Crystal, System, Theory, Remark, Quadrupole coupling C_Q of ⁷¹Ga [MHz]
amorphous InGaZnO4 (cooled at 270 K/ps), "Ga atom (bonded to 4 O at 1.84 to 1.89 Å), defect-free, quenched sample 8", r²SCAN with semicore states, such values missed their lab check; a learned potential made the glass, 19.3